DFT results

| formula | system | method | remark | result |
|---|---|---|---|---|
| a regular Zn-O bond near the interface of amorphous SiO2 on amorphous InGaZnO4 (model 2) | 0.1 Å into the amorphous SiO2 from interface 1, total charge 0, reaction: Zn-O + HF → Zn-F + H-O | HISS | one path at one site in one model; an end point may not be fully relaxed; may include a change elsewhere in the stack; not checked against measurements | IS energy referenced to the separated reactants, neutral site and gas-phase HF 0.12 eV; relative energy of the transition state (zero: separated neutral site and HF gas molecule) 0.73 eV; ΔE_FS vs. neutral site + HF(g) -0.34 eV |
| ordinary Si–Si bond in the vicinity of the Si(001)/SiO2 interface | 0.2 Å into the amorphous SiO2 from interface 2, total charge 0, reaction: Si-Si + HF → Si-F + H-Si | HSE06 | one path at one site in one model; not checked against measurements | IS energy referenced to the separated reactants, neutral site and gas-phase HF 1.20 eV; ΔE_FS vs. neutral site + HF(g) 0.05 eV |
| host Hf-O bond close to the interface of an amorphous HfO2 film on amorphous In2O3 | 2.0 Å into the amorphous HfO2 from interface 1, total charge 0, reaction: among the atoms of Hf-O + HF, a step that breaks O-H and forms O-H | r2SCAN+rVV10 | one path at one site in one model; not checked against measurements | IS energy referenced to the separated reactants, neutral site and gas-phase HF -1.31 eV; ΔE_FS vs. neutral site + HF(g) -0.80 eV |
| ordinary Si–Si bond in the vicinity of the Si(001)/Si4O5N2 interface | 0.1 Å into the amorphous Si4O5N2 from interface 2, total charge 0, reaction: Si-Si + HF → Si-F + H-Si | r2SCAN | one path at one site in one model; the reactants have a lower arrangement; not checked against measurements | IS energy referenced to the separated reactants, neutral site and gas-phase HF 0.13 eV |